Computed values

We ran r²SCAN on the (100) surface of Ba2Pd2Ga3 (C2/m) (ending in half a plane of Ga over Pd) and found that its WF is 2.80 eV.
When the (100) Cr2XeF10 surface (P-1) (F termination above XeF, from the bulk band edges) is calculated with r2SCAN+U+rVV10, the E_vac − E_CBM is 7.04 eV.
We ran r2SCAN with HSE06 band edges on B on Si's site in tetragonal SiS2 (I-42d) (remark: further charges may be stable) and found that its zero-phonon energy for electron capture at a centre of charge 0 is 3.18 eV, its reorganisation energy λ for electron capture by a centre of charge 0 is 0.62 eV, its ⟨ħω⟩ (e⁻ capture, initial q = 0) is 48 meV, its Huang–Rhys factor (lower bound) for electron capture in the 0 charge state is 13.0, its configuration-coordinate crossing-point barrier for electron capture by the 0 charge state is 2.66 eV and its PL peak position for radiative electron capture by the 0 charge state is 2.56 eV.
We ran r2SCAN+rVV10 on the (101) LaAuSb2 surface (P4/nmm) (Sb termination above AuSb) and found that its WF is 4.29 eV.
We ran r²SCAN on the (001) Ni3PtSi2 surface (P4mm) (Ni termination above Si) and found that its WF is 4.54 eV.
We ran r²SCAN on ZrRuP (Pnma) and found that its closest Ru–P contact distance is 2.40 Å and its closest Zr–P contact distance is 2.75 Å.
We ran r2SCAN+rVV10 on the (100) CuGa2AsTe2 surface (I-4m2) (CuGa2AsTe2 termination above CuGa2AsTe2) and found that its Δz of surface As (positive away from the slab center) is 0.12 Å, its Δz of surface Te (positive away from the slab center) is 0.29 Å and its Δz of surface Cu (positive away from the slab center) is -0.46 Å.
We ran r²SCAN on the (103) surface of URh2Ge2 (I4/mmm) (ending in Rh over Ge) and found that its tensile surface stress τ averaged over in-plane directions is -0.4 N/m.
We ran r2SCAN+rVV10 on a neutral S-site vacancy in BaS6 (Pbca) (8c position, (x, y, z) = (0.17, 0.2, 0.96), sulfur-rich environment) and found that its E_f is 0.19 eV.
When a Ca-site vacancy in Ca3Al2As4 (C2/c) (8f site at (0.12, 0.37, 0.98)) is calculated with r2SCAN with HSE06 band edges, the trap level Et − Ev (0/−1) is 0.01 eV, the trap depth Ec − Et (0/−1) is 1.72 eV, the trap level Et − Ev (−1/−2) is 0.06 eV and the trap depth Ec − Et (−1/−2) is 1.67 eV.
When substitutional Cl on the O site in ordered Hf0.75Zr0.25O2 (P1) (on the 1a site, fractional coordinates 0.34, 0.64, 0.6) is calculated with r2SCAN with HSE06 band edges, the ZPL energy for hole capture by the 0 charge state is 5.03 eV, the relaxation energy for hole capture in charge state 0 is 0.81 eV, the average phonon energy for hole capture in charge state 0 is 64 meV, the lower bound on the electron–phonon coupling strength (Huang–Rhys S) for hole capture at defect charge 0 is 12.8, the classical barrier for nonradiative hole capture in charge state 0 is 5.45 eV and the emission peak energy for radiative hole capture in charge state 0 is 4.21 eV.
When Er on Cu's site in Cu3PSe2S2 (Pmn21) (site 2a at 0 0.17 0) is calculated with r2SCAN with HSE06 band edges (remark: further charges may be stable), the N_unpaired (excluding 4f, q = +2) is 0.00, the N_unpaired (excluding 4f, q = +1) is 1 and the N_unpaired (excluding 4f, q = 0) is 0.00.